Simulation summary

Sr4PbSe5 (I4/m)
functional: DFT (PBEsol)
elastic stiffness c13: 14.68 GPa
elastic stiffness c33: 113.0 GPa
elastic stiffness c44: 19.04 GPa
Hill-averaged Poisson ratio: 0.252
longitudinal wave velocity of the polycrystalline aggregate: 3.967 km/s
aggregate shear-wave velocity V_S: 2.286 km/s